[EV93] HfPdSi2 in Pmc21, (010) surface, 7.0 Å film: D(E) averaged from about 0.2 eV below to about 0.2 eV above E_F = 0.710 states/eV per atom
[r²SCAN+D3(BJ)+SOC] PdGeBi (100) surface in C2/m, 17.5 Å thick film: D(E) averaged from about 0.2 eV below to about 0.2 eV above E_F = 0.362 states/eV per atom
[DFT (LDA)] bct Sn in I4/mmm: D(E) averaged from about 0.2 eV below to about 0.2 eV above E_F = 0.532 states/eV per atom, average Fermi velocity = 15.01 10⁵ m/s
[DFT (PBEsol)] MoTaN (112̄0) surface in R3m, 4.4 Å thick film: D(E) averaged from about 0.2 eV below to about 0.2 eV above E_F = 0.622 states/eV per atom
[DFT (LDA)] BiSnAu₂In (010) surface in C2/m, 8.9 Å thick film (remark: doubtful): D(E) averaged from about 0.2 eV below to about 0.2 eV above E_F = 0.306 states/eV per atom
[DFT (r2SCAN)] GaV₂, (110) slab, slab thickness of about 11 Å: D(E) averaged from about 0.2 eV below to about 0.2 eV above E_F = 0.648 states/eV per atom, electron spin polarization in an energy window around E_F = 8.72 %, maximum spin magnetic moment on a single atom = 1.557 μ_B
[MS-PBEl] Zn₆HfSc₂ in P6/mmm: D(E) averaged from about 0.2 eV below to about 0.2 eV above E_F = 0.700 states/eV per atom
[DFT (LDA)] Zr₂SSeTe₂ in Pm, two-dimensional (2D) nanosheet, 4-layer slab: D(E) averaged from about 0.2 eV below to about 0.2 eV above E_F = 0.194 states/eV per atom
[DFT (r2SCAN)] Co₈Rh (100) surface in I4/mmm, 11.2 Å thick film: D(E) averaged from about 0.2 eV below to about 0.2 eV above E_F = 0.759 states/eV per atom, electron spin polarization in an energy window around E_F = -66.68 %, maximum spin magnetic moment on a single atom = 2.178 μ_B
[DFT (PBEsol)] BiAuSr (110) surface in F4̄3m, 10.0 Å thick film: D(E) averaged from about 0.2 eV below to about 0.2 eV above E_F = 0.149 states/eV per atom
[HSEsol+SOC] CuIr₂Nb, (100) slab, ~8 Å thick ({110} of the parent tetragonal lattice), outermost Cu replaced by Pd (remark: doubtful): D(E) averaged from about 0.2 eV below to about 0.2 eV above E_F = 0.402 states/eV per atom
[DFT (PBEsol)] Ta2Ru5As in Pbam, (100) surface, 8.1 Å film: D(E) averaged from about 0.2 eV below to about 0.2 eV above E_F = 0.854 states/eV per atom
[BEEF-vdW] Rh₅Ta₄ (100) surface in I4/mmm, 16.8 Å thick film: D(E) averaged from about 0.2 eV below to about 0.2 eV above E_F = 0.844 states/eV per atom
[hybrid DFT (HSE06)] VNbHf₂N₄ (010) surface in Cm, 7.8 Å thick film: D(E) averaged from about 0.2 eV below to about 0.2 eV above E_F = 0.237 states/eV per atom
[hybrid DFT (HSE06)] ScGeO, (100) slab, ~7 Å thick, indexed on the ordered crystal's axes: D(E) averaged from about 0.2 eV below to about 0.2 eV above E_F = 0.365 states/eV per atom
[rVV10] Y₄SrSe₅ (110) surface in C2/m, 7.7 Å thick film: D(E) averaged from about 0.2 eV below to about 0.2 eV above E_F = 0.650 states/eV per atom